Sn5SiGe6 in P31m, neutral Ge vacancy (site 1 of 3), 36-atom cell by r2SCAN => mean outward relaxation of the nearest neighbours around the defect -0.207 Å, largest atomic shift in the host crystal 0.438 Å
MoSiC₂ in P4̄m2, neutral missing Si atom (v_Si), supercell of 32 atoms by PBEsol => mean outward relaxation of the nearest neighbours around the defect 0.385 Å, largest atomic shift in the host crystal 0.385 Å
Pb2SSe in R-3m, neutral S vacancy, 28-atom cell by r2SCAN => mean outward relaxation of the nearest neighbours around the defect -0.052 Å, largest atomic shift in the host crystal 0.057 Å
Al₇Cu in P2/m, neutral missing Cu atom (v_Cu), supercell of 32 atoms by PBEsol => mean outward relaxation of the nearest neighbours around the defect 0.011 Å, largest atomic shift in the host crystal 0.113 Å
Nb3CP2 in R32, neutral P vacancy, 24-atom cell by PBEsol => mean outward relaxation of the nearest neighbours around the defect -0.015 Å, largest atomic shift in the host crystal 0.048 Å
ReMo₃S₈ in Imm2, neutral missing S atom (v_S) (site 4 of 4), supercell of 24 atoms by PBE+D3(BJ) => mean outward relaxation of the nearest neighbours around the defect 0.050 Å, largest atomic shift in the host crystal 0.153 Å
Mg₃H₄O₅ in P3̄m1, neutral missing O atom (v_O) (site 2 of 3), supercell of 48 atoms by PBE+D3(BJ) => mean outward relaxation of the nearest neighbours around the defect -0.934 Å, largest atomic shift in the host crystal 0.934 Å
PtSnTe₄ in P2/m, neutral missing Sn atom (v_Sn), supercell of 24 atoms by PBE+D3(BJ) => mean outward relaxation of the nearest neighbours around the defect -0.089 Å, largest atomic shift in the host crystal 0.232 Å
SnHfS₂Se₂ in P3m1, neutral Sn antisite on the S site (Sn_S) (next to 3 Sn), supercell of 24 atoms by PBE+D3(BJ) => mean outward relaxation of the nearest neighbours around the defect 0.045 Å, largest atomic shift in the host crystal 0.122 Å
Al₃Pd₅ in Pbam, neutral missing Pd atom (v_Pd) (next to 5 Al and 7 Pd), supercell of 32 atoms by PBEsol => mean outward relaxation of the nearest neighbours around the defect -0.043 Å, largest atomic shift in the host crystal 0.144 Å
Ca₂AsCl in P3m1, neutral Cl antisite on the As site (Cl_As), 36-atom supercell, +1.5% in-plane biaxial strain, (0001)-oriented in the ordered crystal's frame by PBEsol => mean outward relaxation of the nearest neighbours around the defect 0.085 Å, largest atomic shift in the host crystal 0.221 Å
LaPd2Ga3 in P6/mmm, neutral Ga-on-Pd antisite, 36-atom cell by r2SCAN => mean outward relaxation of the nearest neighbours around the defect 0.048 Å, largest atomic shift in the host crystal 0.049 Å
Sn₂CuAgNi₄ in R3̄m, neutral Ni antisite on the Cu site (Ni_Cu), supercell of 32 atoms by PBEsol => mean outward relaxation of the nearest neighbours around the defect 0.009 Å, largest atomic shift in the host crystal 0.026 Å
Ge3Si3N8 in R3, neutral Ge vacancy, 28-atom cell by LDA => mean outward relaxation of the nearest neighbours around the defect -0.016 Å, largest atomic shift in the host crystal 0.140 Å
Ni₂AsSb in P6̄m2, neutral missing As atom (v_As), supercell of 32 atoms by PBE => mean outward relaxation of the nearest neighbours around the defect 0.202 Å, largest atomic shift in the host crystal 0.238 Å
GaBPAs in R3m, neutral Ga antisite on the As site (Ga_As), supercell of 28 atoms by PBEsol => mean outward relaxation of the nearest neighbours around the defect -0.051 Å, largest atomic shift in the host crystal 0.296 Å
NbTaCN in Pmm2, neutral missing Ta atom (v_Ta) (next to 4 C and 2 N), supercell of 32 atoms by r2SCAN => mean outward relaxation of the nearest neighbours around the defect 0.153 Å, largest atomic shift in the host crystal 0.176 Å
Ti2CN in P4/mmm, neutral N vacancy, 32-atom cell by PBE => mean outward relaxation of the nearest neighbours around the defect 0.104 Å, largest atomic shift in the host crystal 0.112 Å
cubic SnCd₂O₄, neutral missing Cd atom (v_Cd), supercell of 28 atoms by r2SCAN => mean outward relaxation of the nearest neighbours around the defect 0.141 Å, largest atomic shift in the host crystal 0.187 Å
chalcopyrite SnZnSb₂, neutral Sb antisite on the Zn site (Sb_Zn), supercell of 32 atoms by PBEsol => mean outward relaxation of the nearest neighbours around the defect 0.308 Å, largest atomic shift in the host crystal 0.309 Å
β′-AlTiNi₂, neutral Al antisite on the Ni site (Al_Ni), supercell of 32 atoms by PBEsol => mean outward relaxation of the nearest neighbours around the defect 0.082 Å, largest atomic shift in the host crystal 0.084 Å
SnGeSi4N8 in Pm, neutral Si vacancy (site 4 of 4), 28-atom cell by PBE => mean outward relaxation of the nearest neighbours around the defect 0.014 Å, largest atomic shift in the host crystal 0.299 Å
GaInP₂ in P3m1, neutral missing P atom (v_P) (next to 1 Ga and 3 In), supercell of 36 atoms by PBEsol => mean outward relaxation of the nearest neighbours around the defect -0.209 Å, largest atomic shift in the host crystal 0.430 Å
LiO in P-62m, neutral O vacancy (site 1 of 2), 36-atom cell by PBEsol => mean outward relaxation of the nearest neighbours around the defect -0.053 Å, largest atomic shift in the host crystal 0.397 Å